Calculated properties

compound & space group & case & functional & remark & result & measured \\
\hline
Ba3SrTa2O9 & P63/mmc & - & DFT-HSE06 & - & enthalpy of formation -3.08 eV per atom & - \\
dolomite-type SrMg(CO$_3$)$_2$ & - & - & DFT-HSE06 & - & theoretical smallest direct band-gap energy E$_g$,dir 7.27 eV; theoretical band gap including spin-orbit coupling 7.06 eV & - \\
PbAl2O4 & Ama2 & - & r²SCAN0 & without LO-TO splitting & highest optical phonon frequency at Γ 917 1/cm & - \\
SiS$_2$ & No. 14 & - & Boltzmann equation in r²SCAN+rVV10 & - & r2SCAN BTE coherent share of κ$_{lat}$ at 300 K 1.99 %; r2SCAN Boltzmann-transport lattice thermal conductivity anisotropy (highest/lowest direction) at 300 K 6.52; lowest directional κ$_L$ at 300 K (r2SCAN, phonon BTE) 1.24 W/(m K); mean relative phonon linewidth at 300 K (BTE, r2SCAN) 0.78 %; average κ$_L$ at 300 K (BTE, r2SCAN) 4.74 W/(m K) & - \\
intermetallic Nb$_4$Ni$_3$ & No. 191 & - & DFT-r2SCAN & - & shear modulus μ 110 GPa; modulus of elasticity 279 GPa & - \\
intermetallic K$_2$SnBi & No. 57 & - & G₀W₀@r²SCAN & - & G0W0 band narrowing at the Fermi level (r2SCAN starting point) -5 %; occupied band width W$_{occ}$ (G0W0 starting from r²SCAN) 4.04 eV; Fermi-level renormalisation factor Z from single-shot GW on r²SCAN 0.676 & - \\
La$_2$SnO$_5$ (lanthanum tin oxide) & No. 62 & temperature: 300, mass of: Sn, mass: 47.9 & Boltzmann equation in the hybrid HSE06, with Sn's mass set to 47.9 & - & κ$_C$/(κ$_P$ + κ$_C$) at T = 300 K (phonon BTE, HSE06, mass substitution on one element) 9.64 %; Γ$_{4ph}$/Γ$_{total}$ of heat-carrying modes (300 K, BTE, HSE06, modified mass for one element) 5.1 %; 50% heat accumulation mean free path Λ$_{50}$ at 300 K from the Boltzmann transport equation (HSE06, mass substitution on one element) 62.4 nm; HSE06 phonon BTE thermal conductivity in the a direction at 300 K with a modified mass for one atomic species 3.53 W/(m K); κ$_{ph}$,b (300 K, HSE06 BTE, modified mass for one atomic species) 7.32 W/(m K); κ$_{ph}$ parallel to c at 300 K from the Peierls–Boltzmann equation at the HSE06 level, with one element assigned a different mass 3.57 W/(m K) & - \\
ordered Mg$_{0.25}$Zn$_{0.75}$O & No. 221 & - & r²SCAN+rVV10 & - & atomic volume 9.6 Å^3/atom & - \\
CeMn4Al8 & #139 & - & DFT-r2SCAN & - & total magnetic moment per atom 0.00 μB/atom & - \\
α-NiMoO$_4$ & - & - & DFT-r2SCAN & - & enthalpy of formation -1.84 eV per atom & formation enthalpy -251.3 kcal/mol (298 K) \\
Tm5Co2Au & I4/mcm & (112) surface & DFT-r2SCAN & - & surface energy γ 1.20 J/m2 & - \\
alpha-Cu$_3$V$_2$O$_8$ & No. 2 & double counting: following, kelvin: 600 & r²SCAN+DMFT at 600 K & - & magnetic-ion PDOS normalized to the total DOS at the poorer DMFT gap edge (0 when the gap is absent or determined by a wide band) 42 % & - \\
Hf$_9$W$_4$As (hafnium tungsten arsenide) & No. 194 & - & DFT-r2SCAN & - & density 14.17 g/cm^3; decomposition energy (negative if stable) -3 meV per atom; cohesive energy 6.85 eV per atom; N(E$_F$) 0.55 per eV per atom & - \\
ScGa2 & Cmmm & - & DFT-r2SCAN & - & bulk modulus B 82 GPa & - \\
Cu2CdSnSeS3 & Cm & - & HISS & - & theoretical electronic band gap at the HISS level 1.43 eV; theoretical difference between the lowest direct and fundamental band gaps (E$_{dir}$ − E$_g$) in HISS 0.00 eV & - \\
orthorhombic In$_2$W$_3$O$_{12}$ & - & - & r²SCAN with independent particles and HSE06's gap, at 589 nm & - & birefringence at 589 nm (if below the direct band gap) 0.007; real part of the refractive index at 589 nm (provided the direct gap exceeds the photon energy) 1.77 & - \\
intermetallic Pd$_4$Al & No. 87 & - & DFT-r2SCAN & - & density 10.29 g/cm^3; decomposition energy (negative if stable) 27 meV per atom; cohesive energy 4.51 eV per atom; N(E$_F$) 0.41 per eV per atom & - \\
Pb2Bi2Te4Se & P-3m1 & - & derived from AMSET without the carriers' screening of phonons (r²SCAN's bands fitted to HSE06's, with spin-orbit coupling), and from the phonons' Boltzmann equation (r²SCAN+rVV10) & - & n-type zT_max at 600 K with κ$_{lat}$ extrapolated from 300 K 0.82 & - \\
Ti$_3$Sn$_7$O$_{20}$ (titanium tin oxide) & No. 65 & - & DFT-r2SCAN & - & high-frequency dielectric constant ε$_∞$ (r2SCAN) 4.77 & - \\
double perovskite LiLa$_2$TaO$_6$ & - & - & PBE0 & - & total magnetic moment per atom 0.00 μB/atom & - \\
ordered Ge$_{0.5}$Si$_{0.5}$O$_2$ & No. 152 & - & an optimally tuned hybrid with spin-orbit coupling & - & theoretical energy gap 8.50 eV & - \\
Ag$_2$InGaO$_4$ (silver indium gallium oxide) & No. 164 & - & DFT-HSE06 & - & theoretical energy gap 1.75 eV & - \\
Ba$_2$SrWO$_6$ (barium strontium tungsten oxide) & No. 12 & - & DFT-r2SCAN & - & theoretical energy gap 3.32 eV & - \\
NiNb$_3$Se$_6$ (nickel niobium selenide) & No. 182 & (0001) slab & DFT-r2SCAN & - & work function 4.80 eV & - \\